We ran HSE12s on HfNb5Pd4Al6 (Amm2) and found that its density of states within about 0.4 eV of the Fermi energy is 0.407 states/eV per atom and its mixing enthalpy with respect to P-62m Hf3Pd2Al3 and P-62m Nb3Pd2Al3 is 4.889 meV atom⁻¹.
We ran r2SCAN+D3(BJ)-ATM on a tantalum-on-hafnium substitution (TaHf) in HfPtGa (P-62c) (1 out of 12) and found that its density of states within about 0.4 eV of the Fermi energy is 0.292 states/eV per atom.
When a cobalt-on-palladium substitution (CoPd) (next to 6 Hg and 3 La) in LaPdHg (P31m) (1 out of 9) is calculated with HSE06, the density of states within about 0.4 eV of the Fermi energy is 0.572 states/eV per atom, the spin polarisation of the electronic states near the Fermi level is -0.58 %, the net spin magnetisation per cell is 1.913 μB and the highest spin magnetic moment among all atomic sites is 1.997 μB.
When a gallium-on-zinc substitution (GaZn) in SrAu3Zn2 (P6/mmm) (1 out of 12) is calculated with r²SCAN, the density of states within about 0.4 eV of the Fermi energy is 0.371 states/eV per atom.
When a neutral Cd vacancy in Cd4FeOSe4 (I-4) (30-atom cell) is calculated with PBEsol, the density of states within about 0.4 eV of the Fermi energy is 0.319 states/eV per atom, the spin polarisation of the electronic states near the Fermi level is -70.33 %, the net spin magnetisation per cell is 14.01 μB and the highest spin magnetic moment among all atomic sites is 3.410 μB.
When a beryllium-on-aluminum substitution (BeAl) in A15 Nb3Al (Pm-3n) (1 out of 8) is calculated with PBEsol, the density of states within about 0.4 eV of the Fermi energy is 1.249 states/eV per atom.
When a lithium-on-nickel substitution (LiNi) in tetragonal spinel NiCr2O4 (1 out of 4) is calculated with PBEsol (remark: doubtful), the density of states within about 0.4 eV of the Fermi energy is 0.473 states/eV per atom, the spin polarisation of the electronic states near the Fermi level is 98.43 %, the net spin magnetisation per cell is 17 μB and the highest spin magnetic moment among all atomic sites is 2.342 μB.
When an antimony-on-tin substitution (SbSn) in CoSn2 (I4/mcm) (25% Sb doping) is calculated with HSE06, the density of states within about 0.4 eV of the Fermi energy is 0.361 states/eV per atom.
When Pt7Cu (Fm-3m) is calculated with LDA+SOC, the density of states within about 0.4 eV of the Fermi energy is 1.067 states/eV per atom.
We ran r2SCAN+SOC on Pb substituting for Mg in Mg2Pd3Sn3 (P63/mcm) (1 in 8) and found that its density of states within about 0.4 eV of the Fermi energy is 0.335 states/eV per atom.
When a neutral tin vacancy (VSn) (site 1 of 2) in GeSi3C3Sn (P3m1) (periodic cell with 48 atoms) is calculated with HSE06, the density of states within about 0.4 eV of the Fermi energy is 0.121 states/eV per atom.
We ran optB88-vdW on BaAu2AlSn (P4/nmm) and found that its density of states within about 0.4 eV of the Fermi energy is 0.475 states/eV per atom.
When a neutral rhodium vacancy (VRh) (next to 3 Ge and 8 Zn) in ordered RhZn2Ge0.5Si0.5 (P-6m2) (periodic cell with 32 atoms) is calculated with HSE06, the density of states within about 0.4 eV of the Fermi energy is 0.176 states/eV per atom.
We ran HSE06 on MoNi2Si3 (Pmc2_1) and found that its density of states within about 0.4 eV of the Fermi energy is 0.161 states/eV per atom.
We ran r2SCAN+rVV10 on Co substituting for Ir (site 2 of 3) in Sc3Ir2Ni (P-3m1) (1 in 12) and found that its density of states within about 0.4 eV of the Fermi energy is 0.478 states/eV per atom.
When NdRu4Sb12 (Im-3) is calculated with HISS, the density of states within about 0.4 eV of the Fermi energy is 0.356 states/eV per atom, the spin polarisation of the electronic states near the Fermi level is 10.25 % and the highest spin magnetic moment among all atomic sites is 3.128 μB.
We ran AM05 on a bismuth-on-tin substitution (BiSn) (3-fold site) in Y3Co2Sn3 (P-1) (1 out of 12) and found that its density of states within about 0.4 eV of the Fermi energy is 0.712 states/eV per atom.
We ran HSE06 on a carbon-on-nitrogen substitution (CN) (next to 4 Hf and 2 Zr) in ordered Hf1.5Zr0.5N (C2/m) (1 out of 12) and found that its density of states within about 0.4 eV of the Fermi energy is 0.505 states/eV per atom.
We ran r2SCAN+SOC on CaLaPdCu (F-43m) and found that its density of states within about 0.4 eV of the Fermi energy is 0.614 states/eV per atom.
We ran HSE06 on MoAl2 (Cmcm) and found that its density of states within about 0.4 eV of the Fermi energy is 0.195 states/eV per atom.
We ran r2SCAN+SOC on γ-TiAl (P4/mmm) and found that its density of states within about 0.4 eV of the Fermi energy is 0.808 states/eV per atom.
We ran HSE12s on LaCu6In6 (C2/m) and found that its density of states within about 0.4 eV of the Fermi energy is 0.220 states/eV per atom.
We ran HSE03 on a niobium-on-aluminum substitution (NbAl) in Ti3AlC (Pm-3m) (25% Nb doping) and found that its density of states within about 0.4 eV of the Fermi energy is 0.489 states/eV per atom.
When a copper-on-ruthenium substitution (CuRu) in RuRh2Pd (P4/mmm) (1 out of 8) is calculated with HSE06, the density of states within about 0.4 eV of the Fermi energy is 0.853 states/eV per atom.